Computed values

Task: estimate the r²SCAN+D4 result for Bi2Po2Te (space group R-3m).
Answer: density ρ 8.76 g/cm³ and ΔE vs. competing phases -15 meV/atom

Task: estimate the r²SCAN+rVV10 result for K2PtAs2 (space group Cmmm).
Answer: V/N 27 A^3/atom

Task: estimate the r2SCAN meta-GGA result for Pt5HgAs (space group P4/mmm).
Answer: V/N 17 A^3/atom

Task: estimate the r2SCAN meta-GGA result for AlPO4 (space group C222).
Answer: magnetic moment per atom 0.0 μB per atom

Task: estimate the DFT (PBE) result for Na2MgCl4 (space group Pbam).
Answer: density ρ 2.18 g/cm³, ΔE vs. competing phases 13 meV/atom and cohesive energy per atom 3.20 eV per atom

Q: What does r²SCAN+rVV10 give for CsSnBr3 (space group P-1)?
A: The calculated smallest direct band-gap energy Eg,dir is 1.52 eV.

Task: estimate the r2SCAN meta-GGA result for Na3Mg2NbO6 (space group C2/m).
Answer: V/N 11 A^3/atom

Task: estimate the r2SCAN meta-GGA result for V4SeS3 (space group P-6m2).
Answer: density ρ 4.79 g/cm³, ΔE vs. competing phases 14 meV/atom and cohesive energy per atom 5.00 eV per atom